DFT results

* ZnO:Mn (P6_3mc, N_Mn = 5.9×10²⁰ cm⁻³, substitutional on 1.39% of the Zn sublattice), periodic charge-neutral doping, pristine r2SCAN lattice constants, SOC not included: LAK on r2SCAN geometries (remark: not checked against measurements) calculated mean energy of the lowest majority-spin Mn d level in the gap (above the valence band edge) 0.080 eV, calculated bottom of the lowest majority-spin Mn d level in the gap (above the valence band edge) 0.07 eV, calculated top of the lowest majority-spin Mn d level in the gap (above the valence band edge) 0.090 eV, filling of the lowest majority-spin Mn d level in the gap 100 %, share on Mn of the lowest majority-spin Mn d level in the gap 64 %
* ZnO (P63mc) with Mn on 2.78% of the Zn sites (1.2×10²¹ cm⁻³), periodic array of neutral dopants, at the undoped r2SCAN lattice, no spin-orbit coupling: r2SCAN (remark: not checked against measurements) calculated mean energy of the lowest majority-spin Mn d level in the gap (above the valence band edge) 0.10 eV, calculated bottom of the lowest majority-spin Mn d level in the gap (above the valence band edge) 0.07 eV, calculated top of the lowest majority-spin Mn d level in the gap (above the valence band edge) 0.15 eV, filling of the lowest majority-spin Mn d level in the gap 100 %, share on Mn of the lowest majority-spin Mn d level in the gap 65 %